Crystal & Symmetry & Case & Theory & Remark & Result \\
\hline
Zr2Ge & - & (101)-cut slab, about 10 Å thick, with Fe for the outermost Ge & PBEsol & - & density of states within about 0.2 eV of the Fermi level 0.948 states/eV per atom \\
monoclinic Sc3AsTe & P2_1/m & (010) facet, 3.9 Å film & r2SCAN & - & density of states within about 0.2 eV of the Fermi level 0.975 states/eV per atom \\
Zr3Ti2Zn & P4/mmm & (110) surface, 8.6 Å film & HSE06 & - & density of states within about 0.2 eV of the Fermi level 0.999 states/eV per atom \\
orthorhombic FePt3Ni4 & Immm & (010) facet, 5.6 Å film & PBEsol & - & density of states within about 0.2 eV of the Fermi level 1.488 states/eV per atom; largest spin moment on one atom 3.248 μB \\
cubic HfRhNiSn & F-43m & - & OFR2 & - & density of states within about 0.2 eV of the Fermi level 0.666 states/eV per atom; mean Fermi velocity 3.396 10⁵ m/s \\
Ti7Ni6 & R-3m & (10-11) surface, 4.1 Å film & HSE06 & - & density of states within about 0.2 eV of the Fermi level 0.741 states/eV per atom \\
monoclinic Rb2Cu2HfTe4 & C2/m & - & r2SCAN+SOC & - & density of states within about 0.2 eV of the Fermi level 0.101 states/eV per atom \\
trigonal Hf10Ga6N & P-31m & (10-11) facet, 8.7 Å film & PBEsol & - & density of states within about 0.2 eV of the Fermi level 0.912 states/eV per atom \\
Ti2Ni2Sn & P42/mnm & (100) surface, 10.1 Å film & PBEsol & - & density of states within about 0.2 eV of the Fermi level 0.803 states/eV per atom \\
orthorhombic MgNiSi & Pnma & (010) facet, 11.9 Å film & r2SCAN & - & density of states within about 0.2 eV of the Fermi level 0.394 states/eV per atom \\
tetragonal Hf2PdAu3 & P4mm & (110) facet, 9.9 Å film & PBEsol & - & density of states within about 0.2 eV of the Fermi level 0.516 states/eV per atom \\
CuPd6AuSn4 & P-3m1 & (10-10) surface, 3.9 Å film & HSEsol & - & density of states within about 0.2 eV of the Fermi level 0.392 states/eV per atom \\
tetragonal MoPt4 & I4/m & (100) facet, 6.2 Å film & PBEsol & - & density of states within about 0.2 eV of the Fermi level 1.067 states/eV per atom \\
monoclinic CoNi2Se4 & C2/m & - & BEEF-vdW & - & density of states within about 0.2 eV of the Fermi level 0.625 states/eV per atom \\
tetragonal ZrNiGe & P4/nmm & - & HSE06 & - & density of states within about 0.2 eV of the Fermi level 0.322 states/eV per atom \\
LaNiCuAl2 & P4/nmm & (100) surface, 10.6 Å film & PBEsol & - & density of states within about 0.2 eV of the Fermi level 0.814 states/eV per atom \\
hexagonal YPdAs & P6_3mc & - & TASK & - & density of states within about 0.2 eV of the Fermi level 0.254 states/eV per atom \\
W2MoGe2Si4 & I4mm & (110) surface, 9.1 Å film & r2SCAN+SOC & - & density of states within about 0.2 eV of the Fermi level 0.507 states/eV per atom \\
orthorhombic Sr2Au & Pnnm & (001) facet, 11.2 Å film & HSE06 & - & density of states within about 0.2 eV of the Fermi level 0.518 states/eV per atom \\
TiHg & - & (101)-cut slab, about 14 Å thick, with Pd for the outermost Hg & PBEsol & doubtful & density of states within about 0.2 eV of the Fermi level 1.154 states/eV per atom; spin polarisation near the Fermi level 1.46 %; largest spin moment on one atom 0.939 μB \\
hexagonal TaNiGa & P-6m2 & - & r2SCAN & - & density of states within about 0.2 eV of the Fermi level 0.725 states/eV per atom; mean Fermi velocity 2.959 10⁵ m/s \\
trigonal SrCaAu2Zn2 & P-3m1 & (11-20) facet, 11.3 Å film & HSE06 & - & density of states within about 0.2 eV of the Fermi level 0.464 states/eV per atom \\
tetragonal ordered Mg0.8Zn0.2Y & P4/mmm & (101) facet, 10.8 Å film & r2SCAN & - & density of states within about 0.2 eV of the Fermi level 1.095 states/eV per atom \\
rhombohedral Sc2ZrN2 & R-3m & (11-20) facet, 8.0 Å film & r2SCAN & - & density of states within about 0.2 eV of the Fermi level 0.699 states/eV per atom \\